According to revPBE, the (001) surface of Nb [Im-3m] (21.5 Å film) (remark: doubtful: it includes the strain energy of another functional's geometry) has a surface formation energy of 2.19 J/m^2. Measurements on Nb (Im-3m) find a mean surface energy of 2.1 J/m² (high temperature, printed temperature unit doubtful).

According to WC, TiSiC<sub>2</sub>(11-20) [P3m1] (8.0-Å-thick slab) (remark: doubtful: it includes the strain energy of another functional's geometry) has a surface formation energy of 2.23 J/m^2.